* pair of bare Cu(111) and, as its reference, amorphous Ta2O5 with 4.7 OH/nm², initial uptake of dichlorobis(cyclopentadienyl)hafnium with no inhibitor, 10 Pa precursor partial pressure: transition-state theory on rev-vdW-DF2//r2SCAN+rVV10 (no better than guessing on published processes) (remark: this method missed its lab check on sticking probabilities; first steps on ideal surfaces, not a film's selectivity; one patch of a glass that a learned potential made; the limits are for a further step that takes 1 s or no time; the slab has a lower form; this approach missed its lab check on selectivity; uptake on Cu(111) may be too high) log10 uptake-rate ratio, Cu(111) over Ta2O5, at 150 °C (lower bound) -10.1, log10 uptake-rate ratio, Cu(111) over Ta2O5, at 250 °C (lower bound) -9.8, log10 uptake-rate ratio, Cu(111) over Ta2O5, at 350 °C (lower bound) -8.0, upper end of the range of log10(rate on Cu(111) / rate on Ta2O5) for uptake at 150 °C -3.2, upper end of the range of log10(rate on Cu(111) / rate on Ta2O5) for uptake at 250 °C -2.7, upper end of the range of log10(rate on Cu(111) / rate on Ta2O5) for uptake at 350 °C -2.0